DFT results

* CO₆Sr₂W (P1̄, No. 2): PBEsol B_0 136 GPa
* GeMoSi (P3₂12, No. 153): HSE06 B_0 210 GPa
* CdPtH6 (R-3): PBEsol B_0 32 GPa
* Au₂BiIn (Pm, No. 6): MACE-MPA-0 (machine-learned potential) (remark: doubtful: it relaxed to a cell whose proportions differ from the given one's by over 8%) B_0 64 GPa
* SrCaAlNbO6 (F-43m): vdW-DF-cx B_0 183 GPa
* Ag₂GeHgSe₂Te₂ (Fmm2, No. 42): PET-MAD-S 1.6 (machine-learned potential) B_0 46 GPa
* Li2SrSe2 (P-3m1): PET-OMat-S (machine-learned potential) B_0 37 GPa
* Ta₅V₂ (R3̄m, No. 166): PBEsol B_0 203 GPa
* ordered Mg₀.₅Cd₀.₅O (R3m, No. 160): PET-MAD-S 1.6 (machine-learned potential) B_0 111 GPa
* MoN₆Ti₄Zr (P3m1, No. 156): PBEsol B_0 301 GPa
* MnNiPdSe₆ (P312, No. 149): rVV10 (remark: not the ground state) B_0 54 GPa
* Nb3Mo2 (I4/mmm): HSE06 B_0 221 GPa
* K2TeO4 (I-42m): LDA B_0 21 GPa
* Ba₃BiCa₃H₃Sb₂ (R32, No. 155): PBEsol B_0 35 GPa
* CSi₇Sn₈ (R3m, No. 160): PBEsol B_0 62 GPa
* Ge₅PbSi₂ (P3m1, No. 156): PBEsol B_0 63 GPa
* CeCl₆CsLi₂ (R3̄, No. 148): MACE-MPA-0 (machine-learned potential) B_0 12 GPa
* Bi₂LaMgNi₂ (P3̄m1, No. 164): HSE06 B_0 82 GPa
* La6SbPSe4 (C2/m): PBEsol B_0 72 GPa
* CaSe₃Sn₂ (Immm, No. 71): PBEsol B_0 54 GPa
* Al₃Nb₅ (Cmmm, No. 65): PBEsol B_0 160 GPa
* Al₄Pt (I4/mmm, No. 139): PBEsol B_0 111 GPa
* AgCaLaSe₃ (P2₁/m, No. 11): PBEsol B_0 50 GPa
* Cd₂NSnY (P4/mmm, No. 123): PET-OMat-S (machine-learned potential) B_0 70 GPa